r2SCAN meta-GGA run on amorphous Ga-Zn oxide (Ga:Zn = 1:2), Zn atom (bonded to 5 O; 3.71 Å from the defect) at an O vacancy with one H 3.8 Å away (charge -1; as H on metal; the missing O was bonded to 2 Ga and 1 Zn; the metals nearest to the vacant site are Zn at 1.7 Å, Ga at 1.8 Å, Zn at 2.1 Å, Zn at 2.4 Å and Zn at 2.8 Å) (remark: such values missed their lab check; a learned potential made the glass; metals trap two of the electrons, and in HSE06 such forms are almost never as stable as charge +1) finished: C_Q (e²qQ/h) of ⁶⁷Zn = -19.7 MHz, electric-field-gradient (EFG) asymmetry η = 0.53
LAK on r2SCAN geometries run on amorphous indium gallium zinc oxide with an atomic ratio of In:Ga:Zn = 1:3:2, Zn atom (bonded to 4 O; 3.74 Å from the defect) at interstitial H (charge -1; as a hydroxyl; nearest metals Ga at 2.3 Å, Zn at 2.4 Å, Zn at 2.7 Å, In at 2.8 Å and Ga at 2.8 Å) (remark: such values missed their lab check; a learned potential made the glass; metals trap two of the electrons, and in HSE06 such forms are almost never as stable as charge +1; includes a lasting rearrangement of the glass; the sign means little, as η is near 1) finished: C_Q (e²qQ/h) of ⁶⁷Zn = 19.8 MHz
LAK on r2SCAN geometries run on amorphous Ga-Zn oxide (Ga:Zn = 1:5), Zn atom (neighbours O at 1.92, 1.97 and 1.98 Å; H at 1.66 Å; nearest metal Zn at 2.52 Å; 1.66 Å from the defect) at interstitial H (charge -1; as H on metal; nearest metals Zn at 1.7 Å, Zn at 1.7 Å, Ga at 2.9 Å, Zn at 3.2 Å and Zn at 3.2 Å) (remark: such values missed their lab check; a learned potential made the glass; usually not the lowest form at this charge) finished: C_Q (e²qQ/h) of ⁶⁷Zn = -15.4 MHz, electric-field-gradient (EFG) asymmetry η = 0.78
r2SCAN meta-GGA run on gallium zinc oxide (amorphous, 1 Ga per 1 Zn), Zn atom (bonded to 3 O; to 4 O without the defect; 3.92 Å from the defect) at an O vacancy (charge +2; the missing O was bonded to 2 Ga and 1 Zn; nearest metals Zn at 2.1 Å, Ga at 2.1 Å, Ga at 2.5 Å, Ga at 3.1 Å and Ga at 3.7 Å) (remark: such values missed their lab check; a learned potential made the glass; includes a lasting rearrangement of the glass) finished: C_Q (e²qQ/h) of ⁶⁷Zn = 52.4 MHz, electric-field-gradient (EFG) asymmetry η = 0.34
r2SCAN meta-GGA run on indium zinc oxide (amorphous, 1 In per 5 Zn), Zn atom (bonded to 4 O at 1.94 to 2.15 Å), defect-free, quenched sample 5 (remark: such values missed their lab check; a learned potential made the glass) finished: C_Q (e²qQ/h) of ⁶⁷Zn = -25.8 MHz, electric-field-gradient (EFG) asymmetry η = 0.48
r2SCAN meta-GGA run on amorphous In-Zn oxide (In:Zn = 1:1), Zn atom (bonded to 3 O; to 4 O without the defect; 1.67 Å from the defect) at an O vacancy (charge 0; the missing O was bonded to 1 In and 2 Zn; nearest metals Zn at 1.4 Å, Zn at 1.7 Å, In at 1.9 Å, Zn at 3.4 Å and Zn at 3.5 Å) (remark: such values missed their lab check; a learned potential made the glass) finished: C_Q (e²qQ/h) of ⁶⁷Zn = -6.2 MHz, electric-field-gradient (EFG) asymmetry η = 0.53
HSE06 on r2SCAN geometries run on amorphous indium gallium zinc oxide with an atomic ratio of In:Ga:Zn = 1:1:4, Zn atom (bonded to 4 O; 3.40 Å from the defect) at an O vacancy (charge +2; the missing O was bonded to 1 In and 2 Zn; nearest metals Zn at 1.9 Å, Zn at 2.2 Å, Zn at 2.6 Å, In at 3.0 Å and In at 3.4 Å) (remark: such values missed their lab check; a learned potential made the glass; the sign means little, as η is near 1) finished: C_Q (e²qQ/h) of ⁶⁷Zn = -16.6 MHz
LAK on r2SCAN geometries run on amorphous In-Ga-Zn oxide (In:Ga:Zn = 1:1:2), Zn atom (bonded to 4 O; 2.41 Å from the defect) at interstitial H (charge -1; as a hydroxyl; nearest metals Zn at 2.4 Å, Zn at 2.5 Å, Zn at 2.6 Å, Zn at 2.7 Å and In at 2.8 Å) (remark: such values missed their lab check; a learned potential made the glass; it may ionize in a larger cell; metals trap two of the electrons, and in HSE06 such forms are almost never as stable as charge +1) finished: C_Q (e²qQ/h) of ⁶⁷Zn = -31.1 MHz
r2SCAN meta-GGA run on gallium zinc oxide (amorphous, 2 Ga per 1 Zn), Zn atom (bonded to 4 O at 1.90 to 2.12 Å), defect-free, quenched sample 3 (remark: such values missed their lab check; a learned potential made the glass) finished: C_Q (e²qQ/h) of ⁶⁷Zn = 29.9 MHz, electric-field-gradient (EFG) asymmetry η = 0.53
r2SCAN meta-GGA run on indium zinc oxide (amorphous, 1 In per 2 Zn), Zn atom (bonded to 4 O at 1.97 to 2.08 Å), defect-free, quenched sample 4 (remark: such values missed their lab check; a learned potential made the glass) finished: C_Q (e²qQ/h) of ⁶⁷Zn = -18.1 MHz, electric-field-gradient (EFG) asymmetry η = 0.69
r2SCAN meta-GGA run on amorphous In-Zn oxide (In:Zn = 1:3), Zn atom (bonded to 4 O at 1.89 to 2.00 Å), defect-free, quenched sample 5 (remark: such values missed their lab check; a learned potential made the glass) finished: C_Q (e²qQ/h) of ⁶⁷Zn = -21.8 MHz, electric-field-gradient (EFG) asymmetry η = 0.40
HSE06 on r2SCAN geometries run on amorphous indium gallium zinc oxide with an atomic ratio of In:Ga:Zn = 5:1:6, Zn atom (bonded to 5 O; 2.88 Å from the defect) at an O vacancy (charge +2; the missing O was bonded to 4 Zn; nearest metals Zn at 2.5 Å, Zn at 2.6 Å, Zn at 2.6 Å, Zn at 2.9 Å and Zn at 3.0 Å) (remark: such values missed their lab check; a learned potential made the glass) finished: C_Q (e²qQ/h) of ⁶⁷Zn = 24.1 MHz
LAK on r2SCAN geometries run on amorphous indium gallium zinc oxide with an atomic ratio of In:Ga:Zn = 4:1:1, Zn atom (bonded to 4 O; 2.67 Å from the defect) at interstitial H (charge -1; as a hydroxyl; nearest metals In at 2.4 Å, Ga at 2.5 Å, In at 2.5 Å, In at 2.6 Å and Zn at 2.7 Å) (remark: such values missed their lab check; a learned potential made the glass; it may ionize in a larger cell; metals trap two of the electrons, and in HSE06 such forms are almost never as stable as charge +1; includes a lasting rearrangement of the glass) finished: C_Q (e²qQ/h) of ⁶⁷Zn = 37.9 MHz
r2SCAN meta-GGA run on amorphous indium gallium zinc oxide with an atomic ratio of In:Ga:Zn = 3:2:1, Zn atom (bonded to 4 O at 1.89 to 2.21 Å), defect-free, quenched sample 3 (remark: such values missed their lab check; a learned potential made the glass) finished: C_Q (e²qQ/h) of ⁶⁷Zn = 44.4 MHz, electric-field-gradient (EFG) asymmetry η = 0.60
r2SCAN meta-GGA run on amorphous InGaZnO4, Zn atom (bonded to 4 O; 3.65 Å from the defect) at an O vacancy with one H 2.1 Å away (charge -1; as H on metal; the missing O was bonded to 1 Ga and 2 Zn; the metals nearest to the vacant site are Zn at 1.4 Å, Ga at 1.6 Å, Zn at 2.8 Å, Zn at 3.4 Å and Zn at 3.6 Å) (remark: such values missed their lab check; a learned potential made the glass; metals trap two of the electrons, and in HSE06 such forms are almost never as stable as charge +1) finished: C_Q (e²qQ/h) of ⁶⁷Zn = -34.2 MHz, electric-field-gradient (EFG) asymmetry η = 0.81
LAK on r2SCAN geometries run on amorphous In-Ga-Zn oxide (In:Ga:Zn = 1:4:1), Zn atom (bonded to 4 O; 3.39 Å from the defect) at interstitial H (charge -1; as H on metal; nearest metals In at 1.8 Å, Ga at 2.2 Å, Ga at 2.5 Å, Ga at 2.7 Å and In at 2.8 Å) (remark: such values missed their lab check; a learned potential made the glass; usually not the lowest form at this charge; includes a lasting rearrangement of the glass) finished: C_Q (e²qQ/h) of ⁶⁷Zn = 35.2 MHz
HSE06 on r2SCAN geometries run on amorphous indium gallium zinc oxide with an atomic ratio of In:Ga:Zn = 1:3:6, Zn atom (bonded to 4 O at 1.87 to 2.06 Å), defect-free, quenched sample 7 (remark: such values missed their lab check; a learned potential made the glass) finished: C_Q (e²qQ/h) of ⁶⁷Zn = 28.2 MHz
r2SCAN meta-GGA run on amorphous In-Ga-Zn oxide (In:Ga:Zn = 2:1:3), Zn atom (bonded to 5 O; to 4 O without the defect; 4.00 Å from the defect) at an O vacancy (charge 0; the missing O was bonded to 1 Ga and 3 Zn; nearest metals Ga at 1.6 Å, Zn at 1.7 Å, Zn at 1.9 Å, Zn at 2.4 Å and Zn at 3.4 Å) (remark: such values missed their lab check; a learned potential made the glass; the sign means little, as η is near 1) finished: C_Q (e²qQ/h) of ⁶⁷Zn = -8.8 MHz, electric-field-gradient (EFG) asymmetry η = 0.90